DFT results

With WC, we obtain for WTe₂ [Pnma, no. 62] (remark: doubtful: it includes the strain energy of another functional's geometry) an energy relative to the 2H phase of -16.01 meV/atom. Calculations on TaSe₂ [R3̄m, no. 166] with rev-vdW-DF2 (remark: doubtful: it includes the strain energy of another functional's geometry) yield an energy relative to the 2H phase of 20.21 meV/atom. With PBE+D3(BJ), we obtain for WS₂ [R3m, no. 160] an energy relative to the 2H phase of 0.48 meV/atom. Calculations on 6R-TaS₂ [R3m, no. 160] (initialized in form 2 of R3m) with LDA (remark: doubtful: it includes the strain energy of another functional's geometry) yield an energy relative to the 2H phase of 3.21 meV/atom. With rev-vdW-DF2, we obtain for ReTe2 [Pa-3] an energy relative to the 2H phase of 35.12 meV/atom.